C26H20N2 [C2, #5] / r2SCAN+rVV10 / formation energy per atom: 0.03 eV/atom
Li2SrNpF8 (lithium strontium neptunium fluoride) [C2, #5] / r2SCAN meta-GGA / formation energy per atom: -3.80 eV/atom
YAg2F6 (yttrium silver fluoride) [C2/m, #12] / r2SCAN meta-GGA / formation energy per atom: -2.60 eV/atom
intermetallic Ti4Co2AgIn4 [P2/m, #10] / r2SCAN meta-GGA / formation energy per atom: -0.25 eV/atom
LaRhAs (lanthanum rhodium arsenide) [P-6m2, #187] / r2SCAN meta-GGA / formation energy per atom: -1.25 eV/atom
Ni12Sn3Ge (nickel tin germanide) [P4/mmm, #123] / r2SCAN meta-GGA / formation energy per atom: -0.15 eV/atom
NpNi2Ge2 (neptunium nickel germanide) [I4/mmm, #139] / r2SCAN meta-GGA / formation energy per atom: -0.58 eV/atom
Fe4NiPd3 [C2/m] / r2SCAN meta-GGA / formation energy per atom: -0.04 eV/atom
intermetallic TaMn3Pt12 [P4/mmm, #123] / r2SCAN meta-GGA / formation energy per atom: -0.59 eV/atom
Heusler ScAu2In / r2SCAN meta-GGA / formation energy per atom: -0.69 eV/atom
RbNp2Cl8 (rubidium neptunium chloride) [P-1, #2] / r2SCAN+U / formation energy per atom: -2.25 eV/atom
intermetallic Ti3Fe2Al3 [P-62m, #189] / r2SCAN meta-GGA / formation energy per atom: -0.29 eV/atom
Rh6SnSb (rhodium tin antimonide) [Fm-3m, #225] / r2SCAN meta-GGA / formation energy per atom: -0.25 eV/atom
MgPtSn [F-43m] / r2SCAN meta-GGA / formation energy per atom: -0.73 eV/atom
intermetallic CaPdIn [Pnma, #62] / r2SCAN meta-GGA / formation energy per atom: -0.77 eV/atom
CaY2ScAs4 (calcium yttrium scandium arsenide) [P2/m, #10] / r2SCAN meta-GGA / formation energy per atom: -1.54 eV/atom
sodium thallide [Cmcm, #63] / r2SCAN meta-GGA / formation energy per atom: -0.12 eV/atom; vs experimental value: NaTl (Fd-3m): formation enthalpy -33.08 kJ/mol, or -0.1714 eV/atom (298 K)
FrCuInF6 (francium copper indium fluoride) [Imma, #74] / r2SCAN meta-GGA / formation energy per atom: -2.56 eV/atom
NaOsF6 (sodium osmium fluoride) [Fm-3m, #225] / r2SCAN meta-GGA / formation energy per atom: -2.35 eV/atom
NbPt12Ga3 [P4/mmm] / r2SCAN meta-GGA / formation energy per atom: -0.55 eV/atom
HfZrSi4 (hafnium zirconium silicide) [Amm2, #38] / r2SCAN meta-GGA / formation energy per atom: -0.61 eV/atom
CsAuI2Br [I4/mmm, #139] / r2SCAN+rVV10 / formation energy per atom: -0.89 eV/atom
InTi5S8 (indium titanium sulfide) [C2/m, #12] / r2SCAN meta-GGA / formation energy per atom: -1.50 eV/atom
HfNiB4 (hafnium nickel boride) [Pbam, #55] / r2SCAN meta-GGA / formation energy per atom: -0.57 eV/atom